## an N vacancy near the interface of Si3N4 on the polar faces of Al0.25Ga0.75N, 1.5 Å into the amorphous Si3N4 from interface 1, the metal face, (0001), of Al0.25Ga0.75N against Si3N4, at a site bonded to 1 Ga + 2 Si
HSE06 results
remark: one site in one model; a metastable level; the defect moves or rebonds away from this site; not converged with the cell's size; this method missed its lab check; includes rebonding
defect level above the Al$_{0.25}$Ga$_{0.75}$N VBM for a change of charge from 0 to -1 with atoms frozen in the initial-state geometry: 3.88 eV
energy gained by relaxing the defect in charge state -1 from the geometry of charge state 0: 1.68 eV
defect level above the Al$_{0.25}$Ga$_{0.75}$N VBM for a change of charge from -1 to 0 with atoms frozen in the initial-state geometry: 0.96 eV
energy gained by relaxing the defect in charge state 0 from the geometry of charge state -1: 1.24 eV
mass-weighted displacement ΔQ between charge states 0 and -1: 5.2 amu^½ Å